First-principles data

solid Ca(diglyme)(C2H12B2N)2 (C2H12B2N has SMILES [BH3-][N+]([BH3-])(C)C), molecular crystal, space group Pnma, 4 formula units per primitive cell | rev-vdW-DF2 | mean Ca-O bond length 2.445 Å | mean Ca-B bond length 2.858 Å | shortest intermolecular B-H contact 2.72 Å | shortest intermolecular H-H contact 2.02 Å | shortest intermolecular C-H contact 2.91 Å